DFT results

Crystal & Space group & System & Method & Remark & Result & experiment \\
\hline
SSeV$_{2}$ & C2/m, #12 & -2.25% uniaxial strain along [010] & rev-vdW-DF2 & - & density of states within about 0.2 eV of the Fermi level 0.982 states/eV per atom & - \\
C$_{2}$GeSn$_{2}$ & Imm2, #44 & - & PBE & - & density of states within about 0.2 eV of the Fermi level 0.346 states/eV per atom & - \\
RuCuAl2 & P4/mmm & -3% biaxial strain in the (100) plane & r²SCAN & - & density of states within about 0.2 eV of the Fermi level 0.263 states/eV per atom; mean Fermi velocity 7.383 10⁵ m/s; energy relative to the unstrained cell 21.09 meV/atom; mean in-plane stress, positive in tension -8.969 GPa & - \\
Al$_{6}$TiW & P4/mmm, #123 & -0.8% biaxial strain in the (001) plane & WC & - & density of states within about 0.2 eV of the Fermi level 0.338 states/eV per atom & - \\
Cu$_{2}$NiSn & Pmmn, #59 & +4.5% biaxial strain in the (001) plane & PBEsol & - & density of states within about 0.2 eV of the Fermi level 0.430 states/eV per atom; energy relative to the unstrained cell 30.05 meV/atom; mean in-plane stress, positive in tension 7.321 GPa & - \\
BiI & F-43m, #216 & - & PW91 & - & density of states within about 0.2 eV of the Fermi level 1.223 states/eV per atom; mean Fermi velocity 3.591 10⁵ m/s & - \\
NbTe$_{4}$W & P-6m2, #187 & -1% uniaxial strain along [1-100] & rev-vdW-DF2 & - & density of states within about 0.2 eV of the Fermi level 0.603 states/eV per atom; energy relative to the unstrained cell 0.912 meV/atom; uniaxial stress, positive in tension -1.003 GPa & - \\
B$_{2}$CoNi$_{2}$Pt & Fmm2, #42 & - & PBEsol & - & density of states within about 0.2 eV of the Fermi level 0.622 states/eV per atom; spin polarisation near the Fermi level -8.44 %; largest spin moment on one atom 0.807 μB & - \\
NbSi & Cmmm & on the lattice of ZrSi & PBEsol & - & density of states within about 0.2 eV of the Fermi level 0.645 states/eV per atom & - \\
Ge9C & R3m & - & GFN1-xTB (tight binding) & - & density of states within about 0.2 eV of the Fermi level 0.117 states/eV per atom; elastic constant C11 90.74 GPa; elastic constant C12 113.1 GPa; elastic constant C13 56.91 GPa; elastic constant C33 146.3 GPa; elastic constant C44 23.41 GPa & - \\
CoFe & C2/m, #12 & +3% uniaxial strain along [010] & PBE & - & density of states within about 0.2 eV of the Fermi level 0.878 states/eV per atom; spin polarisation near the Fermi level -66.82 %; largest spin moment on one atom 2.608 μB; energy relative to the unstrained cell 7.231 meV/atom; uniaxial stress, positive in tension 6.942 GPa & unstrained CoFe (Pm-3m): ordered moment = 2.8 μB (for Fe, ordered alloy, approximate, neutron diffraction and magnetization) \\
InBPAs & P3m1 & +1.6% biaxial strain in the (10-10) plane & LDA & - & density of states within about 0.2 eV of the Fermi level 0.104 states/eV per atom; energy relative to the unstrained cell 5.614 meV/atom; mean in-plane stress, positive in tension 3.146 GPa & - \\
PdNi2 & P-3m1 & - & r²SCAN & - & density of states within about 0.2 eV of the Fermi level 1.195 states/eV per atom; mean Fermi velocity 3.145 10⁵ m/s; spin polarisation near the Fermi level -73.94 %; largest spin moment on one atom 0.925 μB & - \\
AsGaInN & P3m1, #156 & - & LDA & - & density of states within about 0.2 eV of the Fermi level 0.363 states/eV per atom & - \\
HfN$_{5}$Nb$_{2}$Zr$_{2}$ & I4mm, #107 & - & MS2 & - & density of states within about 0.2 eV of the Fermi level 0.346 states/eV per atom & - \\
BiTe$_{4}$V & P2/m, #10 & - & LDA & - & density of states within about 0.2 eV of the Fermi level 0.623 states/eV per atom; spin polarisation near the Fermi level 34.91 %; largest spin moment on one atom 0.824 μB & - \\
In2PAs & R-3m & - & PW91 & - & density of states within about 0.2 eV of the Fermi level 0.578 states/eV per atom; mean Fermi velocity 6.608 10⁵ m/s & - \\
RuNiAl3 & I4mm & -1% biaxial strain in the (110) plane & PBE & - & density of states within about 0.2 eV of the Fermi level 0.317 states/eV per atom; energy relative to the unstrained cell 2.899 meV/atom; mean in-plane stress, positive in tension -3.381 GPa & - \\
AgAu$_{2}$In & Amm2, #38 & - & optB86b-vdW & - & density of states within about 0.2 eV of the Fermi level 0.320 states/eV per atom & - \\
C$_{4}$NiSc$_{3}$ & Immm, #71 & - & r²SCAN & - & density of states within about 0.2 eV of the Fermi level 0.227 states/eV per atom & - \\
IrCo2 & P-3m1 & - & PBEsol & - & density of states within about 0.2 eV of the Fermi level 0.954 states/eV per atom; spin polarisation near the Fermi level -19.50 %; largest spin moment on one atom 1.650 μB & - \\
BNi$_{6}$Si$_{2}$ & P-62m, #189 & - & PBE+D2 & - & density of states within about 0.2 eV of the Fermi level 0.456 states/eV per atom & - \\
AgIn & P4/mmm, #123 & - & PBEsol & - & density of states within about 0.2 eV of the Fermi level 0.335 states/eV per atom; mean Fermi velocity 12.41 10⁵ m/s & - \\
Cl$_{2}$MoSb$_{2}$W & P-6m2, #187 & - & LDA (VWN) & - & density of states within about 0.2 eV of the Fermi level 0.890 states/eV per atom & - \\
WSbI & P-6m2 & at 4.5 GPa & r²SCAN & - & density of states within about 0.2 eV of the Fermi level 0.830 states/eV per atom & - \\
moncheite (PtTe$_{2}$) & - & +2% biaxial strain in the (10-10) plane & rev-vdW-DF2 & - & density of states within about 0.2 eV of the Fermi level 0.419 states/eV per atom; energy relative to the unstrained cell 5.938 meV/atom; mean in-plane stress, positive in tension 1.733 GPa & - \\
HgO$_{3}$Pb & Cmcm, #63 & - & PBE & doubtful & density of states within about 0.2 eV of the Fermi level 0.078 states/eV per atom & - \\
L12 GaPt$_{3}$ & Pm-3m, #221 & - & PBEsol & - & density of states within about 0.2 eV of the Fermi level 0.623 states/eV per atom; mean Fermi velocity 3.554 10⁵ m/s & - \\
β-Si$_{2}$Sr & - & +1.5% biaxial strain in the (001) plane, other dimensions held & PBEsol & - & density of states within about 0.2 eV of the Fermi level 0.292 states/eV per atom; energy relative to the unstrained cell 3.420 meV/atom; mean in-plane stress, positive in tension 1.708 GPa & - \\
Pd2In2Bi & P3m1 & - & PBE & - & density of states within about 0.2 eV of the Fermi level 0.455 states/eV per atom & - \\
η2-AlCu & - & +4.5% uniaxial strain along [001] & PBE & - & density of states within about 0.2 eV of the Fermi level 0.215 states/eV per atom; energy relative to the unstrained cell 13.46 meV/atom; uniaxial stress, positive in tension 6.586 GPa & - \\
C$_{2}$In$_{2}$Mn$_{3}$Re$_{3}$ & P-4m2, #115 & -4.5% biaxial strain in the (001) plane & PBE & not the ground state & density of states within about 0.2 eV of the Fermi level 0.817 states/eV per atom; spin polarisation near the Fermi level -0.38 %; largest spin moment on one atom 2.107 μB & - \\